Calculated properties

According to r2SCAN+rVV10, Y_Hf–V_O pair at the 180° (010) DW in polar o-phase Hf0.5Zr0.5O2 (Pca2_1) (with the tetragonal pattern kept and the polar layers in register, cations ordered in planes that alternate along c, charge +1, defect at (0, 0, 0) and (0.25, -0.25, -0.25) of the non-polar parent's cell, 3-fold O site, one defect per 53 Å² of wall) (remark: the defect changes its form as the wall passes) has a shortest bond of Y (in its preferred domain) of 2.17 Å and a Bader charge of Y (in its preferred domain) of 2.22 e.

At the r2SCAN+rVV10 level, Y dopant on the Hf site at the 180° (100) domain wall in orthorhombic Pca2_1 HfO2 (with the tetragonal pattern reversed and the polar layers in register, charge -1, defect at (0, 0, 0) of the non-polar parent's cell, one defect per 51 Å² of wall) shows a shortest bond of Y (at its best place at the wall) of 2.15 Å, a Bader charge of Y (at its best place at the wall) of 2.24 e, a shortest bond of Y (in its preferred domain) of 2.15 Å and a Bader charge of Y (in its preferred domain) of 2.24 e.

At the r2SCAN+rVV10 level, Y dopant on the Zr site at the 180° (100) domain wall in orthorhombic Pca2_1 ZrO2 (with the tetragonal pattern kept and the polar layers in register, charge -1, defect at (0, 0, 0) of the non-polar parent's cell, one defect per 51 Å² of wall) shows a shortest bond of Y (at its best place at the wall) of 2.17 Å, a Bader charge of Y (at its best place at the wall) of 2.25 e, a shortest bond of Y (in its preferred domain) of 2.15 Å and a Bader charge of Y (in its preferred domain) of 2.25 e.